DFT results

With ωB97M-V/SMD//B3LYP-D4, we obtain for Si–Si bond scission by OH⁻ in water for the silicon model cluster Si(SiH<sub>3</sub>)(OH)<sub>2</sub>–SiH<sub>3</sub> (plus 6 explicit H2O, etchant conc. 1 M, proceeding associatively) (remark: this method missed its lab check; the change with temperature is unreliable) a Gibbs free energy barrier at 80 °C (largest rise from the reactants or any preceding minimum) of 54.1 kJ mol⁻¹ and a base-10 logarithm of the per-bond Eyring rate in s⁻¹ at 80 °C and an etchant concentration of 1 mol L⁻¹ of 4.9.